DFT results

crystal	space group	case	theory	result
GaSc3O6	R3	-1% biaxial strain in the (0001) plane	rev-vdW-DF2	conduction-band effective mass 1.76 mₑ
trigonal Al2 As2 Ga1 P1	P3m1	uniaxial strain ∥ [0001]: +1.5%	PBEsol+D3	conduction-band effective mass 0.33 mₑ
orthorhombic O5 Se1 Sn1	Pnma	-	WC	calculated band gap 0.00 eV
Cd1 Cl6 Ti1	-	ultrathin sheet, biaxial strain ε∥ = +2.4%	RPBE	wavenumber of the lowest-lying optical phonon at the Brillouin zone centre (negative if imaginary) 38.59 cm^-1